Calculated properties

wurtzite GaN (space group P63mc), Mn on Ga's site next to a vacancy of N, charge +1, spin 2, about Cs symmetry, nucleus: Ga with 4 N at 1.93 to 1.95 Å, 3.23 Å from the atom with the most spin, mean of 2 alike / DD-PBE0 on HSE06 geometries / ⁶⁹Ga quadrupolar coupling constant CQ -4.07 MHz / Voronoi atomic spin population ρ 0.014 electrons
monoclinic Ga₂O₃, nearest-neighbor Cl_O–Li_Ga pair, charge 0, spin 1/2, on the Ga site with 4 O at a mean 1.84 Å and the O site with 3 Ga at a mean 1.91 Å, about C1 symmetry, nucleus: Ga with 6 O at 1.92 to 2.08 Å, 2.0 Å from the atom with the most spin / HSE06 / ⁶⁹Ga quadrupolar coupling constant CQ 9.24 MHz / electric field gradient asymmetry parameter 0.79 / Voronoi atomic spin population ρ -0.006 electrons / PAW-sphere s spin population of the atom -0.003 electrons / p-projected spin magnetization within the atom's PAW sphere -0.006 electrons
InGaZnO₄ (space group No. 10), nearest-neighbor Li_Zn–Mg_Zn pair, Ga and Zn ordered in rows, charge +1, spin 1, about Cs symmetry, nucleus: Ga with 4 O at 1.84 to 1.87 Å, 2.67 Å from the atom with the most spin, mean of 2 alike / r2SCAN on HSE06 geometries / ⁶⁹Ga quadrupolar coupling constant CQ 10.4 MHz / Voronoi atomic spin population ρ -0.004 electrons
α-quartz SiO₂, nearest-neighbor As_Si–Ga_Si pair, charge +1, spin 1/2, about C1 symmetry, nucleus: Ga with 4 O at 1.75 to 1.94 Å, part of the defect, 1.94 Å from the atom with the most spin / DD-PBE0 on HSE06 geometries (remark: HSE06, which gave the structure, may spread the hole too far; the sign means little, as η is near 1) / ⁶⁹Ga quadrupolar coupling constant CQ -51.2 MHz